DFT results

Formula, Symmetry, System, Theory, Result
V4WRu5, P4/mmm, -, DFT-r2SCAN, real relative permittivity (n² − k²) at 633 nm 7.7; absorptive part ε2 of the complex permittivity for 633 nm light 34
La2Pd3CuSi4 (lanthanum palladium copper silicide), "P-4m2, No. 115", -, DFT-r2SCAN, "unscreened plasma frequency 4.79 eV; rms band velocity at the Fermi level 6.36 ×10⁵ m/s; figure of merit ρ0λ 14.0 ×10⁻¹⁶ Ω m²; ħω_p,min 3.65 eV; highest plasma frequency ωp in any direction 5.26 eV; resistivity scaling figure of merit ρλ for the best axis 11.7 ×10⁻¹⁶ Ω m²"
V6CrAl2 intermetallic, "P-3m1, No. 164", -, DFT-r2SCAN, formation energy from the elements -0.09 eV atom⁻¹
tetragonal perovskite TiSnO3, P4mm, -, DFT-r2SCAN, "electron density-of-states effective mass 3.7 m₀; 300 K effective density of conduction-band states NC 1.8e+20 cm^-3; energy of the next conduction band above the lowest one 0.91 eV; hole effective mass mp* 0.56 m₀; m*_DOS,h 1.0 m₀; effective valence band density of states (300 K) 2.6e+19 cm^-3"
Ti3NbMn, C2/m, -, DFT-r2SCAN, B0 145 GPa
Ti2Mo4Sn3C3, C2/c, 119Sn Mössbauer spectrum, DFT-r2SCAN, average Mössbauer isomer shift (IS) referenced to CaSnO3 or SnO2 1.94 mm/s
C17H12Cl4N2O4, "P-1, No. 2", -, r2SCAN+rVV10, energy above the hull (EAH) 285 meV atom⁻¹; cohesive energy 5.00 eV atom⁻¹; density 1.67 g cm⁻³
C12H18N2Zn, P-1, -, r2SCAN+rVV10 shifted to the HSE06 gap, long-wavelength limit of the optical refractive index n∞ 1.75; optical dielectric constant 3.06; index of refraction n for 589 nm light 1.81; Δn(λ → ∞) 0.248; birefringence (λ = 589 nm) 0.308; Abbe number 16